Computed values

We ran r²SCAN on Cs2KNaOI2 (space group Immm, No. 71) (remark: doubtful: the cell and its end members may not have kept one structure) and found that its excess enthalpy over a mechanical mixture of I4/mmm Cs2K2OI2 and I4/mmm Cs2Na2OI2 is -2.605 meV/atom.